Simulation summary

Q: What does r²SCAN + spin-orbit coupling give for antiperovskite Sc₃PbB (DFT-r2SCAN optimised crystal structure)?
A: The ρ₀ × λ, isotropic constant electron mean free path is 72.3 ×10⁻¹⁶ Ω m².

Task: estimate the CCSD(T)//ωB97X-D3(BJ) result for the gas-phase reaction e + BH₂(SiH₃) → SiH₃⁺ + BH₂ + 2e (remark: not checked against measurements).
Answer: reaction threshold energy from thermochemistry at 0 K 11.74 eV

Q: What does LAK on r²SCAN geometries give for a Ga atom (bonded to 5 O at 1.90 to 2.00 Å) in amorphous InGaZnO4 (defect-free, quenched sample 2) (remark: such values missed their lab check; a learned potential made the glass; the sign means little, as η is near 1)?
A: The ⁷¹Ga quadrupole coupling constant (C_Q) is 10.2 MHz.

Task: estimate the PBE0-D3(BJ)//ωB97X-D3(BJ) result for the electron-attachment-induced fragmentation of vapor-phase SF₅Cl into SF₄Cl⁻ and neutral F (remark: not checked against measurements).
Answer: reaction threshold energy from thermochemistry at 0 K -0.44 eV